crystal & symmetry & case & theory & remark & slope of the formation energy with tensile biaxial strain in the (001) plane (charge -1, Fermi level at the valence band top) [meV/%] & slope of the formation energy with tensile strain under uniaxial stress along [100] (charge -1, Fermi level at the valence band top) [meV/%] \\
\hline
monoclinic hafnia & P2$_1$/c, No. 14 & aluminum replacing hafnium next to niobium replacing hafnium, most stable geometry for each charge state & r²SCAN & the supercell may bias an open shell's anisotropy; not checked against measurements & 198 & -9 \\